Al3IrRu2Sc3 [P-62m]; r2SCAN+SOC; electronic DOS in a window of about ±0.2 eV centered on the Fermi energy 0.645 states/eV per atom
ZrFeNiSi2 [I-4m2], (100) surface, 3.7 Å film; DFT (PBEsol); electronic DOS in a window of about ±0.2 eV centered on the Fermi energy 0.622 states/eV per atom
Nb3Zr2Hf2N7 [C2/m], (0 0 1) surface, film 14.0 angstroms in thickness; r2SCAN+SOC; electronic DOS in a window of about ±0.2 eV centered on the Fermi energy 0.335 states/eV per atom
AgSr2, thin (101)-oriented layer, t ≈ 10 Å, outermost Sr atoms replaced with In; r2SCAN meta-GGA (remark: doubtful); electronic DOS in a window of about ±0.2 eV centered on the Fermi energy 0.777 states/eV per atom
Sn2CuLa8 [P-1], (0 1 0) surface, film 6.4 angstroms in thickness; HSE06 hybrid DFT; electronic DOS in a window of about ±0.2 eV centered on the Fermi energy 0.518 states/eV per atom
ScFeAl2 [P4/mmm], (110) surface, 4.1 Å film; r2SCAN+rVV10; electronic DOS in a window of about ±0.2 eV centered on the Fermi energy 0.657 states/eV per atom; maximum spin magnetic moment on a single atom 2.574 Bohr magnetons
TiSiSb, thin (100)-oriented layer, thickness: approx. 9 Å, indexing: ordered cell; HSE06 hybrid DFT; electronic DOS in a window of about ±0.2 eV centered on the Fermi energy 0.522 states/eV per atom
TaNbW2 [P4/mmm], (110) surface, 4.5 Å film; HSEsol+SOC (remark: doubtful); electronic DOS in a window of about ±0.2 eV centered on the Fermi energy 0.961 states/eV per atom